{"formula": "InBPSb", "sg": "P-4m2", "xc": "PET-MAD-S 1.6 (machine-learned potential)", "lowest ω_opt(Γ) (< 0 if imaginary) [cm^-1]": 17.79}
{"formula": "Ag₂Pd₅Se", "sg": "I4mm", "xc": "DFT-HSE06", "lowest ω_opt(Γ) (< 0 if imaginary) [cm^-1]": 44.01}
{"formula": "SrGeCl₆", "sg": "Fm-3m", "xc": "DFT-PBEsol", "lowest ω_opt(Γ) (< 0 if imaginary) [cm^-1]": -52.17}
{"formula": "AgSnCl3", "sg": "P1", "xc": "MACE-MPA-0 (machine-learned potential)", "lowest ω_opt(Γ) (< 0 if imaginary) [cm^-1]": 37.40}
{"formula": "TiPdPt6", "sg": "C2/m", "xc": "EAM (force field)", "lowest ω_opt(Γ) (< 0 if imaginary) [cm^-1]": 67.08}
{"formula": "InScGe2O7", "sg": "C2", "xc": "DFT-PBEsol", "lowest ω_opt(Γ) (< 0 if imaginary) [cm^-1]": 30.94}
{"formula": "GaZn₂Lu", "sg": "Cmcm", "xc": "PET-OMat-S (machine-learned potential)", "lowest ω_opt(Γ) (< 0 if imaginary) [cm^-1]": 43.91}
{"formula": "NbBaSbO₆", "sg": "P312", "xc": "PET-OMAD-S (machine-learned potential)", "lowest ω_opt(Γ) (< 0 if imaginary) [cm^-1]": 79.49}
{"formula": "HgNaS", "sg": "C2/m", "xc": "PET-MAD-S 1.6 (machine-learned potential)", "lowest ω_opt(Γ) (< 0 if imaginary) [cm^-1]": 52.54}
{"formula": "Zn₂Ni₄Y₃", "sg": "C2/m", "xc": "MACE-MPA-0 (machine-learned potential)", "lowest ω_opt(Γ) (< 0 if imaginary) [cm^-1]": 42.19}
{"formula": "AgCu₂Hf₃S₈", "sg": "R-3m", "xc": "DFT-PBEsol", "lowest ω_opt(Γ) (< 0 if imaginary) [cm^-1]": 43.62}
{"formula": "Ga₄In₃BAs₈", "sg": "P3m1", "xc": "PET-OMAD-S (machine-learned potential)", "lowest ω_opt(Γ) (< 0 if imaginary) [cm^-1]": 24.81}